Computed values

We ran SevenNet-0 (machine-learned potential) on orthorhombic SrPtNi (space group #74) and found that its volume is 18.8 Å³ per atom.